{"compound": "[Cr(C2H6NO)(H2O)4]2+ cation in aqueous media", "system": "octahedral, quartet, ligand bound by 1 alcohol O and 1 amine N; ligand, in any protonation state: ethanolamine", "method": "ωB97M-V/SMD//B3LYP-D4 with no outer waters", "WBI(Cr–O_alcohol)": 0.70, "Wiberg bond order between chromium and the ligand's amine nitrogen": 0.42, "Cr–Ow Wiberg bond index (min)": 0.25, "largest Cr–water Wiberg bond order": 0.32}